Calculated properties

Within DFT-r2SCAN, ZnAl₄ (R3̄m, No. 166) is found to have a width of the energy range where the principal components of Re ε differ in sign of 0.00 eV and a mean imaginary part of the interband dielectric function from 800 to 2500 nm of 66.